DFT results

With r2SCAN with HSE06 band edges, we obtain for a S vacancy (VS) in ordered Mg0.25Hg0.25Zn0.5S [I-42m] a transition level above valence band (+2/0) of 1.07 eV and a transition level below conduction band (+2/0) of 1.60 eV.
With HSE06, we obtain for Se-site F (FSe) in BiAl2Se4 [P4/nnc] a transition level above valence band (+1/-1) of 2.05 eV and a transition level below conduction band (+1/-1) of 0.97 eV.
Calculations on a S–vacancy defect pair (SC–VSi) in 4H-carborundum [P63mc] with HSE06 (remark: S_C–v_Si can rearrange into a lower defect) yield a transition level above valence band (+1/0) of 1.34 eV, a transition level below conduction band (+1/0) of 1.80 eV, a transition level above valence band (0/-1) of 1.81 eV, a transition level below conduction band (0/-1) of 1.33 eV, a transition level above valence band (-1/-2) of 2.26 eV and a transition level below conduction band (-1/-2) of 0.88 eV.
Calculations on Ga-site Si (SiGa) in ZnGaAsS [R3m] with DD-RSH-CAM yield a transition level above valence band (+1/0) of 2.17 eV and a transition level below conduction band (+1/0) of 0.02 eV.
Calculations on a N self-interstitial (N(i)) in orthorhombic calcium silicon nitride with r2SCAN with HSE06 band edges (remark: further charges may be stable) yield a transition level above valence band (-1/-3) of 3.59 eV and a transition level below conduction band (-1/-3) of 1.15 eV.
Calculations on Fe on Cu's site in CuGaTeSe [Cc] with r2SCAN+rVV10 with HSE06 band edges yield a transition level above valence band (+1/0) of 0.61 eV and a transition level below conduction band (+1/0) of 0.74 eV.
With DD-RSH-CAM, we obtain for Cu vacancy in Cu2BeSnS4 [I-42m] a transition level above valence band (0/-1) of 0.08 eV and a transition level below conduction band (0/-1) of 1.45 eV.
With r2SCAN with HSE06 band edges, we obtain for Ag-site Sr (SrAg) in Ag2BiSbSe4 [Imma] (Wyckoff position 4a (0, 0, 0)) (remark: further charges may be stable) a transition level above valence band (+1/0) of 0.66 eV and a transition level below conduction band (+1/0) of 0.00 eV.
Calculations on Ga on Sr's site in Sr5Ga6O14 [P21/c] (site 4e at 0.16 0.09 0.47) with HSE06 yield a transition level above valence band (+1/0) of 3.01 eV, a transition level below conduction band (+1/0) of 1.76 eV, a transition level above valence band (0/-1) of 3.24 eV and a transition level below conduction band (0/-1) of 1.52 eV.
Calculations on Ca-site Tb (TbCa) in ordered Sr0.75Ca0.25O [Cmmm] with HSE06 (remark: 4f levels left out) yield a transition level above valence band (+1/0) of 4.79 eV and a transition level below conduction band (+1/0) of 0.02 eV.
Calculations on Tb-site Zr (ZrTb) in alpha-diterbium trisulfide (on the 4c site with fractional coordinates (0.01, 0.25, 0.19)) with HSE06 (remark: 4f levels left out) yield a transition level above valence band (+1/0) of 1.30 eV and a transition level below conduction band (+1/0) of 0.02 eV.
Calculations on In on Cd's site in Cu2CdSnS4 [Pmn21] with DD-RSH-CAM yield a transition level above valence band (+1/0) of 1.55 eV and a transition level below conduction band (+1/0) of 0.01 eV.
With r2SCAN with HSE06 band edges, we obtain for a Si vacancy (VSi) in CaAl2SiO6 [Cc] (remark: further charges may be stable) a transition level above valence band (-1/-2) of 2.64 eV, a transition level below conduction band (-1/-2) of 4.00 eV, a transition level above valence band (-2/-3) of 3.01 eV, a transition level below conduction band (-2/-3) of 3.63 eV, a transition level above valence band (-3/-4) of 3.96 eV and a transition level below conduction band (-3/-4) of 2.69 eV.
Calculations on a Cu vacancy (VCu) in Cu2GaBS4 [I-4] (on the 2c site with fractional coordinates (0, 0.5, 0.25)) with HSE06 yield a transition level above valence band (0/-1) of 0.17 eV and a transition level below conduction band (0/-1) of 2.91 eV.
With HSE06, we obtain for an Al–Sr defect pair (AlZr–SrHf) in ordered Hf0.5Zr0.5O2 [Pc] (ordered alloy structure) (remark: the host may rearrange around Al_Zr–Sr_Hf(0); the host may rearrange around Al_Zr–Sr_Hf(-1)) a transition level above valence band (0/-1) of 1.27 eV and a transition level below conduction band (0/-1) of 4.31 eV.
Calculations on a Fe–Zr defect pair (FeGa–ZrGa) in β-gallia with PBE0 yield a transition level above valence band (+1/0) of 3.59 eV.